When a Se–vacancy defect pair (Se_As–V_Ga) in zincblende gallium arsenide (F-43m) (charge 0, spin 1, about Cs symmetry, nucleus: As with 3 Ga at 2.44 to 2.46 Å, with the most spin, mean of 2 alike) is calculated with HSE06 (remark: the ground state is unsure; the isotropic part lacks core polarization; in a test radical the isotropic part was over 25% off the all-electron value), the ⁷⁵As isotropic hyperfine coupling constant a_iso is 186 MHz and the ⁷⁵As anisotropic hyperfine constant b (A∥ = a + 2b) is 76.3 MHz.